{"compound": "diamond (carbon)", "system": "(C_i + As_C) complex, charge 0, spin 1/2, about Cs symmetry, nucleus: C with 4 C at 1.50 to 1.56 Å, 2.17 Å from the atom with the most spin, mean of 2 alike", "method": "HSE06 hybrid DFT", "remark": "its atoms moved far from the named sites", "isotropic ¹³C hyperfine coupling a [MHz]": 43.4, "axial ¹³C hyperfine coupling b (A∥ = a + 2b) [MHz]": 3.92, "net spin on the atom (in its Voronoi cell) [electrons]": 0.034, "net s spin on the atom (in its PAW sphere) [electrons]": 0.006, "net p spin on the atom (in its PAW sphere) [electrons]": 0.016}
{"compound": "4H-carborundum", "system": "Mo_i center, 4H polytype, charge +1, spin 1/2, about C3v symmetry, nucleus: C with 4 Si at 1.83 to 2.06 Å and 1 Mo at 2.19 Å, 2.19 Å from the atom with the most spin, mean of 3 alike", "method": "HSE06 hybrid DFT", "isotropic ¹³C hyperfine coupling a [MHz]": 0.30, "axial ¹³C hyperfine coupling b (A∥ = a + 2b) [MHz]": 5.40, "net spin on the atom (in its Voronoi cell) [electrons]": 0.062, "net s spin on the atom (in its PAW sphere) [electrons]": 0.001, "net p spin on the atom (in its PAW sphere) [electrons]": 0.027}